{"formula": "tetragonal AsBiCa₄O", "sg": "#107", "case": "in the Ca₄AsSbO lattice", "xc": "HSE06 hybrid DFT", "computed band gap [eV]": 1.7}
{"formula": "tetragonal Au₃Ta₄ZnZr₄", "sg": "#107", "xc": "r²SCAN+D3(BJ)-ATM", "computed band gap [eV]": 0.0}
{"formula": "rhombohedral Cd₂O₅Zn₃", "sg": "#160", "measured": "Cd0.4Zn0.6O (alloy, wurtzite, P63mc): optical gap 2.95 eV (direct, electrodeposited polycrystalline film, optical transmission)", "xc": "PBE0", "computed band gap [eV]": 2.2}
{"formula": "rhombohedral B₂BaGeO₆", "sg": "#148", "case": "uniaxially strained by +1.5% along [0001], zero transverse strain", "xc": "DD-RSH-CAM", "computed band gap [eV]": 8.4}
{"formula": "orthorhombic NbSi₂Ti", "sg": "#71", "xc": "HSE06 hybrid DFT", "computed band gap [eV]": 0.0}
{"formula": "monoclinic CdMg₂", "sg": "#15", "case": "in the Mg₂Rh lattice", "xc": "DFT (PBEsol)", "computed band gap [eV]": 0.0}
{"formula": "orthorhombic Ga₃NP₂", "sg": "#21", "xc": "B3PW91", "computed band gap [eV]": 1.3}
{"formula": "rhombohedral Ba₂CuPd", "sg": "#160", "xc": "HSE06 hybrid DFT", "computed band gap [eV]": 0.0}